Calculated properties

Task: estimate the r2SCAN meta-GGA result for Li5InP in P4/mmm.
Answer: density of states within about 0.2 eV of the Fermi level 0.441 states/eV per atom

Task: estimate the PW91 result for Ni₃Cu₃Sn₂ in R3̄m, No. 166.
Answer: density of states within about 0.2 eV of the Fermi level 0.439 states/eV per atom